DFT results

Task: estimate the r2SCAN result for PbHgF6 (R-3, #148).
Answer: density 6.74 g/cc, formation energy ΔEcp relative to the most competing phases -11 meV per atom and cohesive energy 2.97 eV per atom

Q: What does r2SCAN give for LaTiTaO6 (Pna21)?
A: The density is 6.80 g/cc, the formation energy ΔEcp relative to the most competing phases is -20 meV per atom and the cohesive energy is 7.21 eV per atom.